{"formula": "Pb2ZrTiO6", "sg": "R3m", "case": "wavelength: 1064", "xc": "crystal optics for second-harmonic generation (r2SCAN's bands, shifted to HSE06's gap)", "walk-off angle along the optimal phase-matching direction at 1064 nm [°]": 0.8, "Δn at 1064 nm": 0.086, "minimum phase-matchable second-harmonic wavelength λ_SH [nm]": 524}
{"formula": "monoclinic B1 N3 O7 P4", "sg": "Cc", "case": "wavelength: 1064", "xc": "crystal optics for second-harmonic generation (r2SCAN's bands, shifted to HSE06's gap)", "walk-off angle along the optimal phase-matching direction at 1064 nm [°]": 2.5, "Δn at 1064 nm": 0.086, "minimum phase-matchable second-harmonic wavelength λ_SH [nm]": 196}
{"formula": "rhombohedral B3 N1 O6 Si2", "sg": "R32", "case": "wavelength: 1064", "xc": "crystal optics for second-harmonic generation (r2SCAN's bands, shifted to HSE06's gap)", "walk-off angle along the optimal phase-matching direction at 1064 nm [°]": 4.5, "Δn at 1064 nm": 0.169, "minimum phase-matchable second-harmonic wavelength λ_SH [nm]": 192}
{"formula": "orthorhombic I1 Mo1 Na1 O6", "sg": "P21212", "case": "wavelength: 1064", "xc": "crystal optics for second-harmonic generation (r2SCAN+rVV10's bands, shifted to HSE06's gap)", "walk-off angle along the optimal phase-matching direction at 1064 nm [°]": 12.0, "Δn at 1064 nm": 0.368, "minimum phase-matchable second-harmonic wavelength λ_SH [nm]": 282}